amorphous Si3N4 surface with 4.3 NH2 nm⁻² and 4.3 NH nm⁻², reaction [C2H3O2]* + Mo(C6H6)2 → [C2H3O2]Mo(C6H6)* + C6H6 at a full inhibitor layer of acetic acid (bound by AcOH + NH2* → C2H3O2* + NH3; 4.3 per nm²), 1.16 nm² supercell
functional: optB88-vdW//r2SCAN+rVV10
remark: not checked against measurements; a structure isn't fully relaxed; from a constrained structure, not a true saddle; its edge-sharing tetrahedra may be unusually reactive; one patch of a glass that a learned potential made; the slab has a lower form; the true top may be higher
transition-state energy relative to the separated reactants: -0.12 eV

clean Ru(0001), reaction Ru(chd)(CO)3 → C9H7O3Ru* + H* (by C-H scission; Ru(chd)(CO)3 = tricarbonyl(1,3-cyclohexadiene)ruthenium) at a full inhibitor layer of acetylacetone (enol) (bound by Hacac → C5H7O2* + ½ H2; 2.5 per nm²), 1.57 nm² supercell
functional: r2SCAN+rVV10
remark: not checked against measurements; the inhibitors move aside, over an unknown barrier
transition-state energy relative to the separated reactants: 0.81 eV
activation barrier from the adsorbed state: 1.60 eV
ΔETS, inhibited minus uninhibited surface, each at its best site: 3.79 eV
ΔEr for forming the adsorbed products from the non-interacting reactants: 0.39 eV

amorphous SiO2 with 4.1 OH per nm², reaction O-H* + MoCl5 → O-MoCl4* + HCl at a full inhibitor layer of (dimethylamino)trimethylsilane (bound by SiMe3(NMe2) + H* → SiC3H9* + C2H7N; 2.8 per nm²), less one molecule per cell,, 1.45 nm² cell
functional: r2SCAN+rVV10
remark: not checked against measurements; one patch of a glass that a learned potential made; the slab has a lower form
transition-state energy relative to the separated reactants: 0.18 eV
activation barrier from the adsorbed state: 0.84 eV
ΔETS, inhibited minus uninhibited surface, each at its best site: 0.59 eV
overall reaction energy, separated reactants to separated products: 0.12 eV

amorphous HfO2 with 6.7 OH per nm², reaction [C4H9S]* + Ru(EtCp)2 → EtCp* + [C4H9S]Ru(EtCp) (Ru(EtCp)2 = bis(ethylcyclopentadienyl)ruthenium) at a full inhibitor layer of butanethiol (bound by BuSH + OH* → C4H9S* + H2O; 3.3 per nm²), less one molecule per cell,, 1.19 nm² cell
functional: ωB97M-V//r2SCAN+rVV10
remark: not checked against measurements; a lower path may exist; from a constrained structure, not a true saddle; one patch of a glass that a learned potential made; the constraint may raise the top; the true top may be higher
transition-state energy relative to the separated reactants: 2.88 eV
activation barrier from the adsorbed state: 4.07 eV

clean Cu(111), reaction Hf(NMe2)4 → Hf(NMe2)3* + NMe2* (Hf(NMe2)4 = tetrakis(dimethylamido)hafnium) at a full inhibitor layer of 1,3-dimethylimidazol-2-ylidene (bound by IMe → C5H7N2* + ½ H2; 3.4 per nm²), 1.48 nm² supercell
functional: rev-vdW-DF2//r2SCAN+rVV10
remark: not checked against measurements; from a constrained structure, not a true saddle; the inhibitors move aside, over an unknown barrier
transition-state energy relative to the separated reactants: 3.19 eV
activation barrier from the adsorbed state: 3.80 eV

amorphous Al2O3 with 7.2 OH/nm², reaction [C5H9O2]* + MoO2Cl2 → Cl* + [C5H9O2]MoO2Cl* at a full inhibitor layer of pivalic acid (bound by tBuCOOH + OH* → C5H9O2* + H2O; 3.6 per nm²), 1.11 nm² supercell
functional: optB88-vdW//r2SCAN+rVV10
remark: not checked against measurements; a higher saddle may lie on the way; an unconfirmed saddle; one patch of a glass that a learned potential made; the slab has a lower form
transition-state energy relative to the separated reactants: 1.85 eV
activation barrier from the adsorbed state: 2.27 eV

clean W(110), reaction [C5H4N]* + Hf(NMe2)4 → NMe2* + [C5H4N]Hf(NMe2)3* (Hf(NMe2)4 = tetrakis(dimethylamido)hafnium) at a full inhibitor layer of pyridine (bound by pyridine → C5H4N* + ½ H2; 4.7 per nm²), less one molecule per cell,, 1.48 nm² supercell
functional: rev-vdW-DF2//r2SCAN+rVV10
remark: not checked against measurements; from a constrained structure, not a true saddle; the true top may be higher
transition-state energy relative to the separated reactants: 0.69 eV
activation barrier from the adsorbed state: 1.61 eV

porous carbon-doped oxide (SiCOH) with a methyl-to-silicon ratio of 2:3 (Si27C18O45H54 supercell), reaction Si-O + H2O → Si-OH + H-O of one molecule with one Si-O bond, for one representative 1.63 Å Si–O bond, attacked Si coordinated by 3 O and 1 C, leaving O by 2 Si, Si–O–Si angle 133°
functional: rev-vdW-DF2 on r2SCAN+rVV10 geometries
remark: barely checked against measurements; the glass is a bond-switching model; probably about 0.2 eV too low, to judge by coupled cluster on molecules
barrier height ΔE‡ relative to the infinitely separated molecule and glass: 1.40 eV
ΔE‡ relative to the molecule's lowest minimum beside the bond: 1.69 eV

clean (100) surface of TiN, reaction [C5H4N]* + RuCp2 → C5H5* + [C5H4N]Ru(C5H5)* (RuCp2 = bis(cyclopentadienyl)ruthenium) at a full inhibitor layer of pyridine (bound by pyridine → C5H4N* + ½ H2; 4.5 per nm²), 1.78 nm² supercell
functional: optB88-vdW//r2SCAN+rVV10
remark: not checked against measurements; from a constrained structure, not a true saddle
transition-state energy relative to the separated reactants: 5.44 eV
activation barrier from the adsorbed state: 6.18 eV

clean Mo(110), reaction Ru(tmm)(CO)3 → Ru(tmm)(CO)2* + CO* (Ru(tmm)(CO)3 = tricarbonyl(trimethylenemethane)ruthenium) at a full inhibitor layer of (dimethylamino)trimethylsilane (bound by SiMe3(NMe2) → SiC5H14N* + ½ H2; 2.0 per nm²), less one molecule per cell,, 1.54 nm² supercell
functional: optB88-vdW//r2SCAN+rVV10
remark: not checked against measurements; from a constrained structure, not a true saddle
transition-state energy relative to the separated reactants: -4.42 eV
activation barrier from the adsorbed state: 0.46 eV
ΔETS, inhibited minus uninhibited surface, each at its best site: 0.07 eV

amorphous TiO2 with 4.1 OH/nm², reaction O-[C4H12NSi]* + Ti(NMe2)4 → O-Ti(NMe2)3* + [C4H12NSi]NMe2* (Ti(NMe2)4 = tetrakis(dimethylamido)titanium) at a full inhibitor layer of bis(dimethylamino)dimethylsilane (bound by SiMe2(NMe2)2 + H* → SiC4H12N* + C2H7N; 2.0 per nm²), less one molecule per cell,, 1.46 nm² supercell
functional: optB88-vdW//r2SCAN+rVV10
remark: not checked against measurements; from a constrained structure, not a true saddle; one patch of a glass that a learned potential made; the true top may be higher
transition-state energy relative to the separated reactants: 0.17 eV
activation barrier from the adsorbed state: 1.89 eV

amorphous WO3 with 4.1 OH per nm² (a model of tungsten's native oxide), reaction O-H* + Ru(EtCp)2 → O-Ru(EtCp)* + EtCpH (Ru(EtCp)2 = bis(ethylcyclopentadienyl)ruthenium) at a full inhibitor layer of butylphosphonic acid (bound by BuPO3H2 + OH* → PC4H10O3* + H2O; 1.4 per nm²), 1.46 nm² cell
functional: rev-vdW-DF2//r2SCAN+rVV10
remark: not checked against measurements; from a constrained structure, not a true saddle; one patch of a glass that a learned potential made
transition-state energy relative to the separated reactants: 0.37 eV
ΔETS, inhibited minus uninhibited surface, each at its best site: 0.37 eV